Simulation summary

Calculations on the reaction Rh(C2H4)2(Cp)* → Rh(cyclo[CCHCHCHCH])(C2H4)2* + H* on Rh(111) precovered with 5.1 O per nm² (1.57 nm² cell) with rev-vdW-DF2 (remark: this method missed its lab check on clean surfaces' barriers; any barrier to entering the layer is left out) yield an energy of the transition state relative to the gas-phase reactant of -0.87 eV.
Calculations on S(F) in rhombohedral yttrium oxide fluoride in R3̄m with G0W0@r2SCAN + r2SCAN relaxation energies (remark: the host's gap may be too narrow; not converged with the cell's size; not checked against measurements) yield a transition level above valence band (+1/-1) of 2.80 eV.
With LAK + Boltzmann transport with a constant mean free path, we obtain for Ba5Ga5Pb in P-6m2 (r2SCAN structure) (remark: the same calculation in r2SCAN missed its lab check; may not be converged) an ordinary weak-field Hall coefficient at 295 K (negative if electron-like) (field along a) of 13.9 ×10⁻¹⁰ m³/C, an ordinary weak-field Hall coefficient at 295 K (negative if electron-like) (field along c) of -1.95 ×10⁻¹⁰ m³/C and an ordinary weak-field Hall coefficient at 295 K (negative if electron-like) (averaged over directions) of 8.64 ×10⁻¹⁰ m³/C.
With PBE0-D3(BJ)/SMD//B3LYP-D4, we obtain for the cleavage of the Si–Ge bond by aqueous OH⁻ in the SiF₃-GeH₃ cluster model of SiGe (3 additional explicit water molecules, 1 M etchant, associative mechanism) (remark: this method missed its lab check) a Gibbs energy of the reactant complex relative to the separated reactants (25 °C) of 34.2 kJ/mol, a Gibbs energy of the first intermediate relative to the separated reactants (adduct, 25 °C) of 14.3 kJ/mol, a Gibbs energy of the second intermediate relative to the separated reactants (adduct, 25 °C) of -61.7 kJ/mol, a Gibbs energy of the third transition state relative to the separated reactants (Si-Ge breaks, 25 °C) of -11.1 kJ/mol, a Gibbs energy of the third intermediate relative to the separated reactants (with the bond broken and a new group on the center, 25 °C) of -32.9 kJ/mol and a Gibbs energy of the fourth intermediate relative to the separated reactants (with the bond broken and a new group on the center, 25 °C) of -32.6 kJ/mol.
With r2SCAN, we obtain for the 14 non-hydroxyl O atoms (those within 4 Å of the defect) at interstitial H (charge +1; as a hydroxyl; nearest metals Zn at 2.3 Å, In at 2.6 Å, In at 2.7 Å, In at 2.8 Å and In at 2.9 Å) in a-InGaZnO (In:Ga:Zn = 5:1:3) (remark: not checked against measurements; a learned potential made the glass; without the cell's charged background, about 0.2 eV higher per unit of positive charge) a mean initial-state O 1s binding-energy shift (relative to the same atoms without the defect) of 0.05 eV.
Calculations on gas-phase elimination of atomic hydrogen from SiH₂(OH)₂⁺ yielding SiH(OH)₂⁺ with ωB97M-V//ωB97X-D3(BJ) (remark: not checked against measurements) yield a dissociation energy at 0 K of 0.20 eV.
Calculations on Hf₀.₅Zr₀.₅O₂ (polar orthorhombic Pca2₁) doped with Eu on 6.25% of the cation sublattice and charge-balanced by vacancies on 1.56% of O sites (cell and ions relaxed to zero stress, single Hf₁₅Zr₁₅Eu₂O₆₃ SQS cell) with LDA (remark: not checked against measurements) yield a Hill bulk modulus of 221 GPa and a Hill shear modulus of 104 GPa.
With r2SCAN+rVV10, we obtain for the removal of one surface atom as H2O(g) on hydroxylated m-HfO₂(001) (7.6 bridging OH/nm²) after adsorption of 0.9 HCl/nm² (surface unit cell of 1.05 nm²) (remark: not checked against measurements; an upper bound) a removal energy (at the easiest site found, with any ligands taken from the surface) of 1.76 eV.
With rev-vdW-DF2, we obtain for single Sr atom on freestanding monolayer 1H-TaS₂ with a V_Ta defect (saddle-point geometry for through-sheet diffusion) (remark: the highest hop lies on one face, not in the crossing) a deformation energy of the sheet of 0.71 eV.
With r2SCAN+rVV10//rev-vdW-DF2, we obtain for OH on Si-terminated TaSi₂(101̄2) (remark: the same calculation in rev-vdW-DF2 missed its lab check) a formation energy (against H2O(g) and H2(g)) of -1.26 eV.
With rev-vdW-DF2//r2SCAN+rVV10, we obtain for the reaction O-H* + Ru(tmm)(CO)3 → O-Ru(CO)3(tmm·H)* (Ru(tmm)(CO)3 = tricarbonyl(trimethylenemethane)ruthenium) at a full inhibitor layer of 3-hexyne (bound by hexyne + H* → C6H11*; 2.7 per nm²) on amorphous MoO₃ slab with a surface OH density of 4.1 per nm², modeling the native oxide on molybdenum (1.46 nm² surface unit cell) (remark: not checked against measurements; one patch of a glass that a learned potential made) a reaction energy (from the separated reactants to the adsorbed products) of 0.58 eV.
Calculations on gaseous RuBr2⁺ (quartet, cation of: ruthenium dibromide) with ωB97X-D3(BJ) (remark: a ground state's spin is unsure) yield a zero-point energy of 0.048 eV.